Calculated properties

r²SCAN gives Ti3HfIn2 in P4/mmm a ρ(300 K) of 28.9 μΩ cm.

HSE gives Ta2N in P63/mmc (remark: without LO-TO splitting) a top zone-centre optical mode of 599 cm⁻¹.

HSE gives CdZn3Hg2S5Se in #8 (under biaxial strain of +3.6% in the (001) plane) a lattice parameter a of 18.36 Å, a b of 4.155 Å, a unit cell dimension c of 7.850 Å, a density ρ of 5.418 g/cm3, a mean nearest-neighbour distance of 2.462 Å and a shortest Hg–X distance (X in the first shell) of 2.551 Å.

rVV10 predicts that TaS2H in #160 has a theoretical VBM–CBM gap of 1.93 eV.

PET-OMat-S (machine-learned potential) predicts that Na2LiSbS4 in #111 has a Hill-averaged shear modulus GH of 3.84 GPa, a polycrystalline Young's modulus (Hill) of 9.92 GPa, an elastic modulus C11 of 20.18 GPa, an elastic modulus C12 of 2.26 GPa, an elastic modulus C13 of 2.06 GPa and an elastic modulus C33 of 19.02 GPa.

HSE predicts that SrMgGa3 in I-4m2 (on the lattice of SrMgAl3) has a DOS near EF (about ±0.2 eV) of 0.224 states/eV per atom.

PBEsol+SOC predicts that Y2AgGa in #123 has a theoretical VBM–CBM gap of 0.00 eV.

r2SCAN-L predicts that LaRh2PtB in #123 has a DOS near EF (about ±0.2 eV) of 0.199 states/eV per atom.

r²SCAN gives Ca4BiSeSI in #119 a static dielectric constant of 23.8.

HSE predicts that MgMo2S4 in Fd-3m has a formation energy of -0.61 eV/atom.

HSE06+D3 predicts that Li2HfBr6 in #162 (remark: without LO-TO splitting) has a top zone-centre optical mode of 272 cm⁻¹.

HSE predicts that Ag2InGaGeO6 in #5 has an average volume per atom of 13.7 Å3/atom.

mBEEF predicts that Co2NiAl in P4/mmm has a theoretical VBM–CBM gap of 0.00 eV.

rev-vdW-DF2 gives TaTiZnGa in #119 an average volume per atom of 15.7 Å3/atom.

PET-OMAD-S (machine-learned potential) predicts that SrSc2S2Se2 in Cccm has an average volume per atom of 26.4 Å3/atom.

DFT-LDA gives Al2HfZn3 in P4/mmm an average volume per atom of 15.0 Å3/atom.